Simulation summary

## bare NiAl(110), surface Al atom (bonded to 6 Ni and 4 Al, and to Cl of the adsorbate; level with the adsorbate-free surface's top heavy atom) beside reacted Si2Cl6 (split into Cl5Si2 (on Ni) and Cl (on Al and Ni)), coverage 1.08 per nm²
r2SCAN ΔSCF on r2SCAN+rVV10 geometries results
remark: its lab check passed, but had no case like this; its calibration, in a metal, may not carry over; other products may be lower
Al 2p3/2 BE (vs. E_F, one-point calibration to experiment): 72.95 eV

## amorphous Al2O3 with 7.2 F per nm², surface Al atom (bonded to 3 O and F, and to Cl of the adsorbate; 1.4 Å below the adsorbate-free surface's top heavy atom) beside intact adsorbed BCl3, coverage 0.90 per nm²
r2SCAN ΔSCF on r2SCAN+rVV10 geometries results
remark: its lab check passed, but had no case like this; one small patch, and a learned potential made the glass; the surface is metastable, as it has a lower form; partly dissociated, with a bond stretched by over 18%; its calibration, in a metal, may not carry over; at best metastable, as a reacted form is lower; a bond of the surface opens
Al 2p3/2 core-level binding energy (CLBE, from the surface's pre-adsorption vacuum level, aligned to one measured peak): 81.63 eV

## amorphous SiO2 with 4.1 OH groups/nm², Al atom (in C2H5Al; bonded to C, and to 2 O of the surface) of the adsorbed product of the step O-H* + O-AlEt2* → (O)2AlEt* + C2H6 (earlier: AlEt3 monomer binds at O-H and loses Et as C2H6), coverage 0.69 × 10¹⁴ cm⁻²
PBEsol ΔSCF on r2SCAN+rVV10 geometries results
remark: its lab check passed, but had no case like this; one small patch, and a learned potential made the glass; the surface is metastable, as it has a lower form; its calibration, in a metal, may not carry over; the product may have lower forms
Al 2p3/2 core-level binding energy (CLBE, from the surface's pre-adsorption vacuum level, aligned to one measured peak): 80.45 eV

## bare C54-TiSi2(001), Al atom (bonded to O and 2 C, and to Si and 2 Ti of the surface) of intact adsorbed AlMe2(OiPr), coverage 0.64 per nm²
RPBE ΔSCF on r2SCAN+rVV10 geometries results
remark: its lab check passed, but had no case like this; the thin slab distorts; the surface is metastable, as it has a lower form; its calibration, in a metal, may not carry over; a bond of the surface opens
Al 2p3/2 BE (vs. E_F, one-point calibration to experiment): 73.69 eV

## AlN(10-10) (clean surface), surface Al atom (bonded to 3 N, and to C of the adsorbate; level with the adsorbate-free surface's top heavy atom; one of 2 alike) beside intact adsorbed RuCp2, coverage 1.08 × 10¹⁴ cm⁻²
r2SCAN ΔSCF on r2SCAN+rVV10 geometries results
remark: its lab check passed, but had no case like this; partly dissociated, with a bond stretched by over 18%; its calibration, in a metal, may not carry over
Al 2p3/2 core-level binding energy (CLBE, from the surface's pre-adsorption vacuum level, aligned to one measured peak): 77.93 eV

## RuAl(110) (clean surface), surface Al atom (bonded to 6 Ru and 4 Al, and to Cl and P of the adsorbate; level with the adsorbate-free surface's top heavy atom; one of 2 alike) beside reacted PCl3 (split into P (on Al and Ru) and 3 × Cl (on Al and Ru)), coverage 1.00 × 10¹⁴ cm⁻²
PBEsol ΔSCF on r2SCAN+rVV10 geometries results
remark: its lab check passed, but had no case like this; its calibration, in a metal, may not carry over; other products may be lower
Al 2p3/2 BE (vs. E_F, one-point calibration to experiment): 72.72 eV

## clean CoSi2(111) with the surface stacking sequence Si/Co/Si, Al atom (bonded to 2 C and Cl, and to Co of the surface) of intact adsorbed AlMe2Cl, coverage 0.91 × 10¹⁴ cm⁻²
PBEsol ΔSCF on r2SCAN+rVV10 geometries results
remark: its lab check passed, but had no case like this; its calibration, in a metal, may not carry over; at best metastable, as a reacted form is lower
Al 2p3/2 BE (vs. E_F, one-point calibration to experiment): 72.50 eV

## clean (111) surface of aluminum, surface Al atom (bonded to 9 Al, and to O of the adsorbate; 0.2 Å above the adsorbate-free surface's top heavy atom) beside intact adsorbed H2O, coverage 0.91 × 10¹⁴ cm⁻²
RPBE ΔSCF on r2SCAN+rVV10 geometries results
remark: its lab check passed, but had no case like this
Al 2p3/2 BE (vs. E_F, one-point calibration to experiment): 73.17 eV
ΔBE(Al 2p3/2) vs. the substrate peak: 0.52 eV